| formula | symmetry | case | method | remark | electron band mass [m_e] | experiment |
|---|---|---|---|---|---|---|
| orthorhombic ordered PbS₀.₂₅Se₀.₇₅ | Pmm2 | - | LDA | doubtful: the gap is so narrow that the bands may be inverted | 0.12 | - |
| tetragonal Mg₂Pb₃Se₅ | I4/mmm | - | GGA-PBE | - | 0.21 | - |
| Sc2In3AlN6 | Fmmm | +1.5% shear strain between [010] and [001] | GGA-PBE | - | 0.12 | - |
| tetragonal Pb₂SnTi₃O₉ | P4/mmm | - | LDA | doubtful | 0.59 | - |
| trigonal Sc₂AlN₃ | P3̄m1 | - | WC | - | 0.29 | - |
| hexagonal Sr₆GaN₅ | P6₃/mcm | - | r2SCAN+D3(BJ) | - | 0.33 | - |
| orthorhombic ordered SrHf₀.₅Zr₀.₅O₃ | Amm2 | - | GGA-PBEsol | - | 0.66 | - |
| SnCd3Zn4O8 | Cm | - | RPBE | - | 0.76 | - |
| α-BeCl2 | Ibam | +3.6% biaxial strain in the (001) plane, other dimensions held | LDA | - | 0.64 | - |
| BiScO3 | R3c | -1.5% biaxial strain in the (0001) plane, other dimensions held | GGA-PBE | - | 0.71 | - |
| wurtzite aluminum antimonide | - | +0.75% biaxial strain parallel to (0001) | PBE+D3 | - | 0.15 | unstrained AlSb (F-43m): electron mass = 0.3 m_e (mean value) |
| SnCdSe₂ | - | atomically thin sheet, uniaxial Δa/a_0 = +3%, with a the shortest lattice vector | r²SCAN | - | 0.33 | - |
| monoclinic ordered Sn₁.₅Si₁.₅N₄ | Pm | -1.2% biaxial strain parallel to (010) | GGA-PBEsol | - | 0.30 | - |
| ordered MoSe₁.₇₅S₀.₂₅ | - | atomically thin sheet, biaxially strained in plane by +1% | GFN1-xTB (tight binding) | - | 0.57 | - |
| CdMnS2 | Cm | - | GGA-PBEsol | - | 0.07 | - |
| trigonal GeSi₅C₆ | P3m1 | uniaxial strain ε = +1.5% along [112̄0] | GFN1-xTB (tight binding) | - | 0.67 | - |
| monoclinic ordered Sn₀.₁₂₅Ge₀.₈₇₅Se | Cm | +2.4% biaxial strain parallel to (001) | LDA | - | 0.23 | - |
| cubic perovskite yttrium orthoaluminate | Pm3̄m | - | RPBE | - | 0.48 | - |
| tetragonal Ca₂HfSnO₆ | I4/m | - | GGA-PBE | - | 0.40 | - |
| hexagonal ordered W₀.₅Mo₀.₅Te₂ | P6̄m2 | +1% biaxial strain parallel to (0001) | optB88-vdW | - | 0.83 | - |
| PbBi₂Se₄ | - | atomically thin sheet, uniaxial strain of +3% in the sheet plane, transverse to the shortest primitive vector | GGA-PBEsol | - | 0.11 | - |
| CdPb2SeTe2 | P3m1 | - | GGA-PBE | - | 0.48 | - |
| RbSn2P3O12 | R-3 | +1.6% uniaxial strain along [0001] | r²SCAN | - | 0.51 | - |
| trigonal Pb₆S₅Se | P3̄m1 | (0001)-plane biaxial strain: +4.5%, cell clamped out of plane | GGA-PBE | - | 0.17 | - |
| trigonal Ga₂BAl₃N₆ | P31m | +1% biaxial strain parallel to (0001) | GGA-PBEsol | - | 0.29 | - |
| CdSeMoO₆ | - | atomically thin sheet, biaxially strained in plane by +3% | rSCAN | doubtful | 6.22 | - |
| monoclinic YAl₃N₄ | C2/m | lattice fixed to that of YSc₃N₄ | GGA-PBE | - | 0.19 | - |
| trigonal ZrPI | P3m1 | - | vdW-DF2 | - | 1.45 | - |
| tetragonal Ba₃Ti₂SnO₉ | P4/mmm | - | optB88-vdW | - | 0.48 | - |
| tetragonal NaBaHfBiO₆ | P4/nmm | - | r²SCAN | doubtful | 0.39 | - |
| tetragonal scandium oxysulfide | I4/mmm | - | RPBE | - | 5.00 | - |
| rhombohedral nickel(II) chloride | R3̄m | lattice fixed to that of NiBr₂ | vdW-DF-C09 | - | 1.58 | - |